Calculations on oxygen vacancy (V_O) in the vicinity of the SiO$_{2}$/GaN(1-100) interface (layer: amorphous SiO$_{2}$, distance from interface 1: 1.5 Å, bonded atoms: 2 Si) with TASK (remark: one site in one model; shallow levels aren't counted; the defect moves or rebonds away from this site) yield a stable charge state at the VBM of GaN of 2 e and an equilibrium charge state with E$_{F}$ at the conduction band edge of GaN of 0.00 e. With HISS, we obtain for a missing aluminum atom near the interface of Al$_{0.25}$Ga$_{0.75}$N coherently grown on GaN(0001) (Al$_{0.25}$Ga$_{0.75}$N side, 1.6 Å from interface 1, adjacent GaN (0001) with Ga polarity, 4 N bonded site) (remark: one site in one model; shallow levels aren't counted; the defect moves or rebonds away from this site; a broken-symmetry spin state) a stable charge state at the VBM of GaN of 4 e and an equilibrium charge state with E$_{F}$ at the conduction band edge of GaN of -3 e. Calculations on an N vacancy plus F close to the interface between Si$_{3}$N$_{4}$ and a polar face of GaN (3.4 Å inside the a-Si$_{3}$N$_{4}$ layer, measured from interface 1 with the Ga-face (0001) of GaN) with TASK (remark: one site in one model; shallow levels aren't counted) yield a stable charge state at the VBM of GaN of 2 e and an equilibrium charge state with E$_{F}$ at the conduction band edge of GaN of 0.00 e. Calculations on the Ga vacancy-2H complex in the near-interface region of Al$_{2}$O$_{3}$ on GaN(0001) (3.4 Å from the Al$_{2}$O$_{3}$/Ga-face GaN(0001) interface (interface 1), on the GaN side) with HSE (remark: one site in one model; shallow levels aren't counted; includes a wider rearrangement of the stack) yield a stable charge state at the VBM of GaN of 5 e and an equilibrium charge state with E$_{F}$ at the conduction band edge of GaN of -1 e. With HISS, we obtain for an N vacancy with added O near the HfO$_{2}$/GaN(0001) interface (1.5 Å from the HfO$_{2}$/Ga-face GaN(0001) interface (interface 1), on the GaN side) (remark: one site in one model; shallow levels aren't counted; its depth differs with its charge) a stable charge state at the VBM of GaN of 1 e and an equilibrium charge state with E$_{F}$ at the conduction band edge of GaN of -1 e. With HISS, we obtain for H_i near the Al$_{2}$SiO$_{5}$/GaN(0001) interface (2.8 Å inside the amorphous Al$_{2}$SiO$_{5}$ from interface 2, where it meets the N face (000-1) of GaN, charge +1 geometry bonded to 1 O, charge -1 geometry bonded to 1 Al) (remark: one site in one model; shallow levels aren't counted; its depth differs with its charge) a stable charge state at the VBM of GaN of 1 e and an equilibrium charge state with E$_{F}$ at the conduction band edge of GaN of -1 e.